## hexagonal pentatitanium trisilicide, (10-12)-oriented surface
r2SCAN meta-GGA results
electron work function: 4.1 eV
lab value: Ti5Si3 (P63/mcm): work function 3.71 eV

## Hg$_{26}$SiCS$_{26}$ (F-43m), no spin
HSEsol results
calculated band gap: 0.2 eV

## Sn$_2$SiSe$_4$ (Pnma)
r2SCAN meta-GGA results
volumetric mass density: 4.60 g/cm^3
energy above the convex hull of competing phases: 44 meV/atom
atomisation energy per atom: 3.48 eV atom⁻¹

## Sc$_6$Nb$_2$C$_7$H (Fm-3m)
r2SCAN meta-GGA results
E$_{form}$: -0.7 eV atom⁻¹

## Ag$_2$Te$_3$O$_8$ (P-1)
HSE06 hybrid DFT results
calculated band gap: 2.8 eV

## Bi$_3$SbS$_6$ (Pmc2$_1$)
r²SCAN+D4 results
E$_{form}$: -0.4 eV atom⁻¹

## Ca$_3$N$_2$ (calcium nitride) (P-3m1)
HSE06 hybrid DFT results
calculated band gap: 2.8 eV
lab value: Ca3N2 (α, anti-bixbyite, Ia-3): band gap 1.55 eV

## YHfRe$_4$ (P6$_3$mc), (10-10)-oriented surface
r2SCAN meta-GGA results
surface formation energy: 2.6 J/m^2

## FeCo$_{47}$Si$_{23}$B (P1)
r2SCAN meta-GGA results
energy above the convex hull of competing phases: 27 meV/atom
total density of states (TDOS) at E$_F$: 0.47 per eV per atom

## Li$_2$CuO$_2$ (lithium cuprate) (Immm), (011)-oriented surface
r²SCAN+U results
surface formation energy: 1.3 J/m^2

## Zn$_2$SiS$_4$ (I-42m), neutral Zn monovacancy (V$_{\mathrm{Zn}}$), Zn-rich
r2SCAN meta-GGA results
ΔE$_f$: 4.5 eV

## NaZr6C2 (P-3m1), (0001) surface
r2SCAN meta-GGA results
surface formation energy: 0.3 J/m^2